Simulation summary

Within r2SCAN meta-GGA, Au diffusion via vacancies in Ir-Al compound IrAl (Pm-3m, #221) (on Ir's site, paired with a vacancy of Ir) (remark: this method missed its lab check; the ideal crystal is unstable in this method; an upper bound) is found to have an Ea for diffusion at constant cv of 4.71 eV.
Within optB86b-vdW on r2SCAN geometries, Pd diffusion via vacancies in nickel silicide (NiSi2) (Fm-3m, #225) (on Si's site, paired with a vacancy of Si) (remark: the same calculation in r2SCAN missed its lab check; a lower, disordered structure isn't counted; may not be converged with the cell's size) is found to have an Ea for diffusion at constant cv of 1.81 eV.
Within optB86b-vdW on r2SCAN geometries, Si diffusion via vacancies in vanadium nitride (V2N) (P-31m, #162) (on V's site, paired with a vacancy of V) (remark: the same calculation in r2SCAN missed its lab check) is found to have an Ea for diffusion at constant cv of 2.01 eV.
Ge diffusion via vacancies in ruthenium silicide (RuSi) (Pm-3m, #221) (on Si's site, paired with a vacancy of Si) was studied in RPBE on r2SCAN geometries (remark: the same calculation in r2SCAN missed its lab check), where its Ea for diffusion at constant cv equals 1.71 eV.